DFT results

1. PbCdH4 (P4/mmm), at 6 GPa: r2SCAN density of states within about 0.2 eV of the Fermi level 0.072 states/eV per atom
2. ferroelectric orthorhombic HfO2: PBE density 10.35 g/cm³, mean distance to the nearest neighbour 2.068 Å, lattice constant a 5.268 Å, lattice constant b 5.048 Å, lattice constant c 5.079 Å, shortest distance from Hf to another atom 2.039 Å [experimental value: HfO2 (tetragonal, P42/nmc): density 10 g/cm³]
3. MnFePt3Ni3 (P-4m2), +3% biaxial strain in the (001) plane, other dimensions held: PBE net magnetic moment 1.27 μB per atom
4. HfIrSi (P-62m): PET-OMat-S (machine-learned potential) formation energy -1.06 eV per atom
5. cubic K2SnBr6 (Fm-3m), +1.6% biaxial strain in the (001) plane: GLLB-SC calculated smallest direct gap 2.682 eV
6. InSe (P6_3/mmc), on the lattice of InTe: HSE03 calculated band gap 0.00 eV [experimental value: unstrained InSe (phase not stated): band gap 1.32 eV (0 K)]
7. ordered In0.5Ga0.5As (P3m1): mBJ calculated band gap 0.59 eV [experimental value: In0.5Ga0.5As (alloy, F-43m): band gap 0.81 eV]
8. MgMnFe4O8 (F-43m): r2SCAN calculated gap between filled and empty bands at the mesh's k-points, which can be wider than the band gap (0 if under 0.1 eV) 0.58 eV